First-principles data

Formula	Symmetry	Theory	Result
C₇H₉NOS	P2₁/c, #14	r2SCAN+rVV10	average partial charge on carbon by Bader partitioning -0.05 e; average partial charge on hydrogen by Bader partitioning 0.14 e; average partial charge on oxygen by Bader partitioning -1.35 e; average partial charge on nitrogen by Bader partitioning -1.40 e; average partial charge on sulfur by Bader partitioning 1.82 e
SrBiAlS₄	P2₁/m, #11	r2SCAN+rVV10	average volume of strontium atoms by Bader partitioning 19.2 Å3; average volume of bismuth atoms by Bader partitioning 21.9 Å3; average volume of aluminum atoms by Bader partitioning 4.8 Å3; average volume of sulfur atoms by Bader partitioning 31.0 Å3